Computed values

[DFT-r2SCAN] Al₂B₃N₅ [Imm2, #44], point defect Ge_B (site 2 of 2), substituted fraction x = 1/15: substitutional energy = 4.64 eV
[DFT-HSE06] CuAg₃Ge₄P₄S₄ [R3m, #160] (remark: doubtful): calculated energy gap = 0.47 eV
[DFT-r2SCAN] InGa₄NAs₄ (010) [Cm, #8], 5.9 Å thick: ionization potential = 5.42 eV
[DFT-r2SCAN] TaPd₅Zn₄ (110) [P4/mmm, #123], 8.0 Å thick: average nearest-neighbor distance ⟨dNN⟩ = 2.624 Å, separation of the film's two opposite outermost atomic planes = 6.256 Å, minimum nearest-neighbour distance = 2.578 Å
[DFT-r2SCAN] SrRh₂Sn₂ (101) [I4/mmm, #139], 4.1 Å thick: specific surface energy = 1.14 J m-2
[AM05] Ca3Ru4Ge4 [I-43m], Ga substituting for Ge, 1 in 12: density of states N(E) averaged over approximately EF ± 0.4 eV = 0.556 states/eV per atom
[DFT-HSE06] Li₄SrAs₂ (11-20) [R-3m, #166], 10.9 Å thick: calculated direct band gap = 1.659 eV
[PBEsol+DMFT] HfMnIr₂Co₂Al₂ [P-4m2, #115], point defect Va_Hf×, periodic cell with 32 atoms: long-time d-shell moment in the paramagnet (maximum over sites) = 3.558 μB, largest equal-time local magnetic moment of any d shell = 3.724 μB